Computed values

1. Be5Zr [R32, rhombohedral]: PBE (remark: doubtful: the cell and its end members may not have kept one structure) enthalpy of mixing ΔH_mix with respect to pure P63/mmc beryllium and P63/mmc zirconium 348.1 meV per atom
2. TiHfSi2 [Pmn21, orthorhombic], neutral Ti vacancy (VTi), 32-atom cell, μ_i = μ_i(pure element): PBEsol formation enthalpy 3.4 eV
3. AlGa5N6 [Cm, monoclinic]: PBE calculated largest energy gap near the Fermi level 2.378 eV, calculated HOMO-LUMO gap 2.378 eV
4. Zn2MgSeTe2 [Cm, monoclinic]: r2SCAN calculated largest energy gap near the Fermi level 1.467 eV, calculated HOMO-LUMO gap 1.467 eV